First-principles data

Cu [Fm-3m], (111) cleavage through a layer of substitutional Bi on Cu sites, Bi coverage of the plane 18.09 atoms nm⁻² or 1 per primitive 1×1 cell, no net cell charge, cleavage through a 2.06 Å interlayer gap / DFT-r2SCAN (remark: not checked against measurements; the guests by themselves already part the crystal) / rigid ΔW_sep per Bi atom (doped minus pure crystal) -0.76 eV / maximum traction under rigid separation 5.35 GPa / relative change in peak traction with respect to the pure crystal -75.9 %